DFT results

We ran LDA on r2SCAN+rVV10 geometries on a slab model of the monoclinic HfO2 (001) surface (P21/c, free-standing, 6 cation layers) (2×1 cell, bare, doped with 2 La for Hf and 1 O vacancy per 53 Å² cell, dopants in the outermost cation layer) (remark: the same calculation in r2SCAN+rVV10 missed its lab check; includes a lasting rearrangement of the host; the doped film is only metastable with the dopants in the middle) and found that its segregation energy from the film's middle (negative if favorable) is -2.043 eV per La.
When a slab model of the monoclinic Hf0.5Zr0.5O2 (-111) surface (P21/c, free-standing, 6 cation layers) (Hf and Zr in alternate planes, bare, doped with 1 La for Hf and 1 interstitial H per 44 Å² cell, dopants in the second cation layer) is calculated with LDA on r2SCAN+rVV10 geometries (remark: the same calculation in r2SCAN+rVV10 missed its lab check), the segregation energy from the film's middle (negative if favorable) is -0.003 eV per La.